DFT results

Compound; System; Method; Remark; log10(A_des / s⁻¹) for the gaseous product at 250 °C
amorphous SiO2 with 4.1 OH/nm²; "reaction O-H* + Ru(EtCp)2 → O-Ru(EtCp)* + EtCpH (Ru(EtCp)2 = bis(ethylcyclopentadienyl)ruthenium) at a full inhibitor layer of (dimethylamino)trimethylsilane (bound by SiMe3(NMe2) + H* → SiC3H9* + C2H7N; 2.8 per nm²), less one molecule per cell,, 1.45 nm² surface unit cell, gas-phase pressure of 10 Pa"; transition-state theory on r2SCAN+rVV10; "not checked against measurements; one patch of a glass that a learned potential made; the slab has a lower form; with estimated vibrations"; 20.5